GeS4Sn (P-42c) by PBEsol => theoretical minimum vertical band gap 1.173 eV